Calculated properties

* HfVBr6 in P-31m: r2SCAN+U+rVV10 me* (DOS) 4.1 m_0, Nc at 300 K 2.1e+20 cm⁻³, energy separation to the next conduction band of the same spin 0.44 eV, effective hole mass 28 m_0, mh* (DOS) 19 m_0, effective valence band density of states (300 K) 2e+21 cm⁻³
* NH4HF2 in No. 53: r2SCAN+rVV10 me* (DOS) 0.56 m_0, Nc at 300 K 1e+19 cm⁻³, energy separation between the two lowest conduction bands 2.14 eV, effective hole mass 9.9 m_0, mh* (DOS) 12 m_0, effective valence band density of states (300 K) 1e+21 cm⁻³
* BaH2 in P63/mmc: DFT (r2SCAN) me* (DOS) 1.1 m_0, Nc at 300 K 3.1e+19 cm⁻³, energy separation between the two lowest conduction bands 0.00 eV, effective hole mass 0.42 m_0, mh* (DOS) 0.79 m_0, effective valence band density of states (300 K) 1.8e+19 cm⁻³
* K2NaCo(CN)6 in No. 14: DFT (r2SCAN) me* (DOS) 22 m_0, Nc at 300 K 2.6e+21 cm⁻³, energy separation between the two lowest conduction bands 0.00 eV, effective hole mass 12 m_0, mh* (DOS) 11 m_0, effective valence band density of states (300 K) 9.1e+20 cm⁻³
* KAgNpS3 in No. 63: DFT (r2SCAN) me* (DOS) 6.4 m_0, Nc at 300 K 4.1e+20 cm⁻³, energy separation to the next conduction band of the same spin 0.00 eV, absolute energy difference between the majority- and minority-spin conduction band edges 0.84 eV, effective hole mass 2.9 m_0, mh* (DOS) 4.6 m_0
* YTiBO5 in No. 15: DFT (r2SCAN) me* (DOS) 2.3 m_0, Nc at 300 K 8.7e+19 cm⁻³, energy separation between the two lowest conduction bands 0.30 eV, effective hole mass 2.6 m_0, mh* (DOS) 4.9 m_0, effective valence band density of states (300 K) 2.7e+20 cm⁻³
* Na5GaGe2 in No. 11: DFT (r2SCAN) me* (DOS) 0.16 m_0, Nc at 300 K 1.6e+18 cm⁻³, energy separation between the two lowest conduction bands 0.44 eV, effective hole mass 1.0 m_0, mh* (DOS) 2.0 m_0, effective valence band density of states (300 K) 7.2e+19 cm⁻³
* Ba3Al2P4 in No. 62: r2SCAN+rVV10 me* (DOS) 1.1 m_0, Nc at 300 K 2.9e+19 cm⁻³, energy separation between the two lowest conduction bands 0.01 eV, effective hole mass 1.4 m_0, mh* (DOS) 1.9 m_0, effective valence band density of states (300 K) 6.7e+19 cm⁻³
* TlPb2LaS4 in P2/m: r2SCAN+rVV10 me* (DOS) 1.4 m_0, Nc at 300 K 4.2e+19 cm⁻³, energy separation between the two lowest conduction bands 0.10 eV, effective hole mass 0.26 m_0, mh* (DOS) 0.25 m_0, effective valence band density of states (300 K) 3.1e+18 cm⁻³
* Rb3TbAc2Se6 in C2/m: r2SCAN+rVV10 me* (DOS) 1.1 m_0, Nc at 300 K 3.1e+19 cm⁻³, energy separation between the two lowest conduction bands 0.31 eV, effective hole mass 1.2 m_0, mh* (DOS) 2.0 m_0, effective valence band density of states (300 K) 7.2e+19 cm⁻³
* ScAm(BO3)2 in No. 148: DFT (r2SCAN) me* (DOS) 4.7 m_0, Nc at 300 K 2.6e+20 cm⁻³, energy separation to the next conduction band of the same spin 2.64 eV, absolute energy difference between the majority- and minority-spin conduction band edges 2.40 eV, effective hole mass 7.2 m_0, mh* (DOS) 5.0 m_0
* K2AgFeF6 in R-3: r2SCAN+U me* (DOS) 45 m_0, Nc at 300 K 7.6e+21 cm⁻³, energy separation to the next conduction band of the same spin 0.00 eV, effective hole mass 2.0 m_0, mh* (DOS) 3.5 m_0, effective valence band density of states (300 K) 1.6e+20 cm⁻³